Computed values

Compound	Symmetry	Case	Theory	Result
MnPTe3	-	free-standing 2D crystal	GGA-PBE	density of states within about 0.2 eV of the Fermi level 0.692 states/eV per atom; spin polarisation near the Fermi level -40.97 %; largest spin moment on one atom 1.641 μB
SnTaSeTe3	P3m1, no. 156	-	rev-vdW-DF2	density of states within about 0.2 eV of the Fermi level 0.823 states/eV per atom